Calculated properties

Formula & Symmetry & System & Functional & Result \\
\hline
BaCrV2O8 & No. 164 & - & PBEsol & electronic DOS in a window of about ±0.4 eV centered on the Fermi energy 0.273 states/eV per atom; spin polarization P close to the Fermi level 99.92 %; highest spin magnetic moment among all atomic sites 1.755 Bohr magnetons \\
ZrTeSe & No. 164 & in the unit cell of PdTeSe & rVV10 & electronic DOS in a window of about ±0.4 eV centered on the Fermi energy 0.378 states/eV per atom; modulus of rigidity (Hill average) 22.91 GPa; isotropic Young's modulus in the Voigt–Reuss–Hill (VRH) scheme 63.05 GPa; single-crystal elastic constant C11 128.2 GPa; single-crystal elastic constant C12 70.23 GPa; single-crystal elastic constant C13 125.0 GPa \\
Zr3Sb & No. 82 & - & PBEsol & electronic DOS in a window of about ±0.4 eV centered on the Fermi energy 0.886 states/eV per atom \\
Ge2Sn7C3 & No. 8 & - & optB88-vdW & electronic DOS in a window of about ±0.4 eV centered on the Fermi energy 0.309 states/eV per atom \\
epsilon1-Cu3Ge & Pmmn & - & AM05 & electronic DOS in a window of about ±0.4 eV centered on the Fermi energy 0.269 states/eV per atom \\
In2TiN3 & Cmmm & - & r2SCAN+SOC & electronic DOS in a window of about ±0.4 eV centered on the Fermi energy 0.336 states/eV per atom \\
MoTa3Co7Cu & P3m1 & - & r2SCAN & electronic DOS in a window of about ±0.4 eV centered on the Fermi energy 1.012 states/eV per atom; spin polarization P close to the Fermi level -15.01 %; highest spin magnetic moment among all atomic sites 1.505 Bohr magnetons \\
BaFePtO6 & No. 163 & in the unit cell of BaRuPtO6 & r2SCAN & electronic DOS in a window of about ±0.4 eV centered on the Fermi energy 0.418 states/eV per atom; spin polarization P close to the Fermi level 48.26 %; highest spin magnetic moment among all atomic sites 2.462 Bohr magnetons \\